Pb8SeS3Te4 (R-3m); r2SCAN+rVV10; hole conductivity effective mass (directional harmonic mean): 0.116 m0
Co2MnPd(110) surface (P4mm, #99), 7.8 Å slab; revPBE; N(E) within ~0.2 eV of E_F: 0.864 states/eV per atom; spin polarization around the Fermi energy: -51.16 %; largest atomic spin magnetic moment: 3.903 Bohr magnetons
Co9MoTa2(0001) surface (R-3m, #166), 18.4 Å slab; DFT-r2SCAN (remark: doubtful: it includes the strain energy of another functional's geometry); γ_surf: 3.1 J m-2
MoNbS8W2 (Pmm2, #25); DFT (LDA); N(E) within ~0.4 eV of E_F: 0.227 states/eV per atom
AgFSSr(100) surface (P4/nmm, #129), 6.1 Å slab; DFT-r2SCAN; γ_surf: 0.9 J m-2
C5Ta4Zr(100) surface (C2/m, #12), 13.7 Å slab; DFT-PBEsol; mean NN distance: 2.135 angstrom; z_max − z_min of the slab's atomic positions: 12.55 angstrom; shortest interatomic distance d_min: 2.002 angstrom
4Hc-TaSe2 (P63mc), Sb substituting for Se (site 2 of 4), 1 in 24; PET-OMAD-S (machine-learned potential) (remark: doubtful: it includes the strain energy of another functional's geometry); substitution energy: 1.9 eV
Bi2NaSb2Sc (Amm2, #38), Pb substituting for Bi (PbBi) (8-fold site), with 25% lead; DFT-PBE; N(E) within ~0.4 eV of E_F: 0.405 states/eV per atom